First-principles data

formula; case; method; remark; ionization energy [eV]
Ga2STe; two-dimensional crystal; PBE; doubtful; 5.66